DFT results

According to r²SCAN+D3(BJ), C3BrN (P21/m) (at 1 GPa) has a cell volume per atom of 17.1 Å^3/atom.